DFT results

With HSE06 at r2SCAN's lattice, we obtain for the N–vacancy complex (NO–VO) in ZnO (charge +1, Cs symmetry, local vibrational mode: the highest of 3 found about its light atoms) (remark: its lab check passed, but had no case like this) a harm. freq. of 717 cm-1.

With rev-vdW-DF2, we obtain for the band of the twist of BH2 bonded to two Ge (mixed with the wag of H bonded to B and Ge; one mode per cell) at the reacting site after the step B2H6(g) → BH3* + BH3(g) (at two bonded surface atoms (bare Ge and bare Ge)) on Ge(110) slab with H atoms on the remaining surface sites (cell covering 1.4 square nanometres) (remark: the product may have lower forms) a harm. freq. of 964 cm-1.

With r2SCAN, we obtain for the O–F complex (O_N–F_i) in GaN (charge 0, Cs symmetry, local vibrational mode: the 3rd highest of 5, mainly a stretch of Ga-F, in a phonon gap) (remark: its lab check passed, but had no case like this) a harm. freq. of 456 cm-1, a harmonic mode frequency ω (72-site supercell, Brillouin zone sampled at one point) of 454 cm-1 and a harmonic LVM frequency with the defect's ¹⁶O replaced by ¹⁸O of 456 cm-1.

With rev-vdW-DF2, we obtain for the band of the antisymmetric N-C stretch of CH3 bonded to N (one mode per cell) at the reacting site after the step N-Hf(NH2)(NMe2)2* + NH3 → N-Hf(NH2)2(NMe2)* + HNMe2 (earlier: Hf(NMe2)4 binds at N-H and loses NMe2 as HNMe2, then NH3 replaces the grafted group's NMe2 with NH2, releasing HNMe2) on β-Si3N4(0001) covered with NH2 (6.0 nm⁻²) and NH (6.0 nm⁻²) (cell covering 1.5 square nanometres) (remark: such values missed their lab check in r2SCAN+rVV10; the product may have lower forms) a harm. freq. of 1147 cm-1.

With PBEsol at r2SCAN's lattice, we obtain for the Zr–O complex (Zr_Y–O_i) in cubic Y2O3 (charge -1, C1 symmetry, local vibrational mode: the 3rd highest of 3, mostly of atoms other than the defect's O) (remark: its lab check passed, but had no case like this; may lie within the host's longitudinal optical band) a harm. freq. of 604 cm-1.

Calculations on the band of the bend of CH bonded to two C and W (the 6th highest in wavenumber of 7 such; one mode per cell) at the reacting site after the step aniline → NHPh* + H* (aniline dissociates at a bond to H) on clean W(110) surface (cell covering 1.1 square nanometres) with PBEsol (remark: such values missed their lab check in r2SCAN+rVV10; the product may have lower forms) yield a harm. freq. of 761 cm-1.

Calculations on the band of the rock of CH3 bonded to Si (mixed with the antisymmetric Si-C stretch of CH3 bonded to Si; the 3rd highest in wavenumber of 3 such; one mode per cell) at the reacting site after the step O-H* + HfCl4 → O-HfCl3* + HCl on α-cristobalite SiO2(101) surface with 2.4 trimethylsiloxy and 2.4 OH groups per nm² (cell covering 1.6 square nanometres) with rev-vdW-DF2 (remark: such values missed their lab check in r2SCAN+rVV10; one of several forms of this termination; the product may have lower forms) yield a harm. freq. of 693 cm-1.

With rev-vdW-DF2, we obtain for the band of the bend of OH bonded to two Zn (mixed with the bend of OH bonded to Ga and In; the lower in wavenumber of 2 such; one mode per cell) at the reacting site after the step O-H* + O-WF5* → (O)2WF4* + HF (earlier: WF6 binds at O-H and loses F as HF) on OH-terminated amorphous InGaZnO4 (6.9 OH nm⁻²) (cell covering 1.2 square nanometres) (remark: such values missed their lab check in r2SCAN+rVV10; one small patch, and a learned potential made the glass; the product may have lower forms) a harm. freq. of 696 cm-1.

Calculations on the band of the symmetric C-H stretch of CH3 bonded to O (one mode per cell) at the reacting site before the step OMe* + H* → MeOH (earlier: MeOH dissociates at a bond to H) on clean Mo(110) surface (cell covering 1.1 square nanometres) with rev-vdW-DF2 (remark: such values missed their lab check in r2SCAN+rVV10) yield a harm. freq. of 2921 cm-1.

Calculations on the band of the Ti-O stretch of O bonded to Hf and Ti (mixed with the bend of OH bonded to two Hf; one mode per cell) at the reacting site after the step O-H* + TiCl4 → O-TiCl3* + HCl on hydroxylated monoclinic HfO2(-111), with 2.3 terminal OH and 2.3 bridging OH per nm² (1.3 nm² cell) with r2SCAN+rVV10 (remark: such values missed their lab check in r2SCAN+rVV10; the product may have lower forms) yield a harm. freq. of 826 cm-1 and a harmonic vibrational frequency upon H-to-D isotopic substitution of 820 cm-1.

With PBEsol, we obtain for the band of the bend of SH bonded to three Zn (the higher in wavenumber of 2 such; one mode per cell) at the reacting site before the step S-H* + HfCl4 → S-HfCl3* + HCl on H2S-covered zinc-blende ZnS(110) (one molecule per topmost Zn, degree of dissociation into SH and H equal to 1/3) (cell covering 1.2 square nanometres) a harm. freq. of 617 cm-1.

Calculations on the band of the skeletal bend at C bonded to three C and Pt (the higher in wavenumber of 2 such; 2 modes per cell) at the reacting site after the step Pt(MeCp)Me3 → C9H15Pt* + H* (Pt(MeCp)Me3 dissociates at a C-H bond of the ring's methyl) on iridium(111) carrying a quarter monolayer of oxygen in fcc hollows, (2×2) (cell covering 1.0 square nanometres) with PBEsol (remark: such values missed their lab check in r2SCAN+rVV10; the product may have lower forms) yield a harmonic freq. (intensity-weighted avg.) of 630 cm-1.

With PBEsol, we obtain for the band of the O-H stretch of OH bonded to three Ti (4 modes per cell) on TiN(111), with a full layer of O in the places of the next N, and H on one O in three (0.9 nm² cell) (remark: such values missed their lab check in r2SCAN+rVV10; an idealized termination) a harmonic freq. (intensity-weighted avg.) of 3692 cm-1.

Calculations on the band of the bend of SiH bonded to Ge and two Si (mixed with the wag of PH2 bonded to Ge; 3 modes per cell) at the reacting site after the step PH3(g) → PH2* + H* (at two bonded surface atoms (bare Ge and bare Ge)) on Si(110) slab with H atoms on the remaining surface sites (cell covering 1.3 square nanometres) with rev-vdW-DF2 (remark: the product may have lower forms) yield a harmonic freq. (intensity-weighted avg.) of 610 cm-1.

With r2SCAN, we obtain for the Ti–H complex (Ti_Ga–H_i) in monoclinic Ga2O3 (charge +1, at a 6-fold site of Ga, C1 symmetry, local vibrational mode: the highest of 2, mainly a stretch of O-H) (remark: rough, as the stretch pulls hard on its neighbours) a harm. freq. of 3381 cm-1, a harmonic vibrational frequency of the deuterated defect (H → D) of 2462 cm-1 and a harmonic LVM frequency with one ¹⁶O located 0.98 Å from the defect H replaced by ¹⁸O of 3370 cm-1.

Calculations on the band of the rock of CH3 bonded to N (the 2nd highest in wavenumber of 4 such; one mode per cell) at the reacting site after the step SiMe3(NMe2) → SiMe3* + NMe2* on bare Cu(100) (1.0 nm² cell) with rev-vdW-DF2 (remark: such values missed their lab check in r2SCAN+rVV10; the product may have lower forms) yield a harm. freq. of 1102 cm-1.

With HSE06 at r2SCAN's lattice, we obtain for the P–Ti complex (PSi–TiHf) in HfSiO4 in I41/amd (charge -1, Cs symmetry, local vibrational mode: the only one, mainly a stretch of O-P) (remark: its lab check passed, but had no case like this; may lie within the host's longitudinal optical band) a harm. freq. of 1172 cm-1.

Calculations on the band of the skeletal bend at Ru bonded to C and 9 Ru (mixed with the skeletal bend at CH2 bonded to C and three Ru; antisymmetric Ru-C stretch of CH2 bonded to C and three Ru; one mode per cell) at the reacting site before the step Et* → CH2=CH2* + H* (earlier: Et is adsorbed alone) on clean Ru(0001) surface (cell covering 1.0 square nanometres) with r2SCAN+rVV10 (remark: such values missed their lab check in r2SCAN+rVV10) yield a harm. freq. of 314 cm-1 and a harmonic vibrational frequency upon H-to-D isotopic substitution of 268 cm-1.

With RPBE at r2SCAN's lattice, we obtain for Sr on La's site next to interstitial H in hexagonal La2O3 in P-3m1 (charge 0, C1 symmetry, local vibrational mode: the 2nd highest of 3, a bend or wag of H across its bond to O) a harm. freq. of 1121 cm-1.

Calculations on interstitial H (H_i) in zircon-type ZrSiO4 (charge -1, C2h symmetry, local vibrational mode: the highest of 2) with PBEsol at r2SCAN's lattice (remark: rough, as the stretch pulls hard on its neighbours) yield a harm. freq. of 2125 cm-1.

Calculations on a native C interstitial (C_i) in 3C-SiC (3C polytype, charge 0, D2d symmetry, local vibrational mode: the 2nd highest of 2, 2-fold degenerate) with r2SCAN (remark: the ground state's spin is unsure) yield a harm. freq. of 1040 cm-1 and a harmonic wavenumber ν̃ with the defect's carbon-12 atom replaced by carbon-13 of 1024 cm-1.

With HSE06 at r2SCAN's lattice, we obtain for the O–O complex (OAs–OAs) in GaAs (charge +2, C2v symmetry, local vibrational mode: the 3rd highest of 6, shared by the defect's O and O) a harmonic mode frequency ω (64-site supercell, Brillouin zone sampled at one point) of 408 cm-1.

Calculations on the C–N complex (CS–NS) in 2H-WS2 (2H polytype, at the measured lattice, charge -1, C3v symmetry, local vibrational mode: the 2nd highest of 4, shared by the defect's C and N) with HSE06 yield a harm. freq. of 710 cm-1.

With r2SCAN, we obtain for Al on Ge's site next to P on Ge's site in α-quartz GeO2 in P3121 (charge 0, C1 symmetry, local vibrational mode: the 10th highest of 12, in a phonon gap) (remark: its lab check passed, but had no case like this) a harm. freq. of 381 cm-1.